compound  case  method  remark  result
hydroxylated (101) face of α-cristobalite SiO2 with 4.9 OH nm⁻² present as single silanols  band of the O-C stretch of CH3 bonded to O (the 2nd highest in wavenumber of 3 such; one mode per cell) at the reacting site before the step O-Hf(OMe)3* + H2S → O-Hf(OMe)2(SH)* + MeOH (earlier: Hf(OMe)4 monomer binds at O-H and loses OMe as MeOH), 1.6 nm² cell  r²SCAN+rVV10  such values missed their lab check in r2SCAN+rVV10  harmonic vibrational frequency 1108 cm⁻¹
amorphous HfO2 with a surface OH density of 6.7 nm⁻²  gain peak (mostly the O-H stretch of hydrogen-bonded OH bonded to two Hf; the higher in wavenumber of 2 such) in the infrared difference spectrum (after less before, reacting groups only, field normal to the surface, 20 cm-1 line width) of the step O-HfCl3* + H2O → O-HfCl2(OH)* + HCl (earlier: HfCl4 binds at O-H and loses Cl as HCl), 1.2 nm² cell  r²SCAN+rVV10  such values missed their lab check in r2SCAN+rVV10; one small patch, and a learned potential made the glass; the product may have lower forms  harmonic vibrational frequency 3601 cm⁻¹
clean Si(111)-(2×2) adatom surface  band of the symmetric As-H stretch of AsH2 bonded to Si (one mode per cell) at the reacting site after the step AsH3(g) → AsH2* + H* (at an adatom and the nearest rest atom (bare Si and bare Si)), 1.5 nm² cell  r²SCAN+rVV10  the product may have lower forms  harmonic vibrational frequency 2162 cm⁻¹; anharmonic frequency (Morse estimate) 2085 cm⁻¹; harmonic wavenumber ν̃ of the deuterated analogue (D instead of H) 1539 cm⁻¹
clean Ge(001)-2×1  band of the symmetric B-H stretch of BH2 bonded to two Ge (one mode per cell) at the reacting site after the step BH3(g) → BH2* + H* (at the two atoms of one dimer (bare Ge and bare Ge)), 2.6 nm² cell  rev-vdW-DF2  other bonds also changed, which the equation doesn't show; the product may have lower forms  harmonic vibrational frequency 2428 cm⁻¹